Computed values

At the DFT-PBEsol level, monoclinic Cr3Pd7 (C2/m) (spins ferromagnetic) shows an atomic volume of 14 Å³/atom.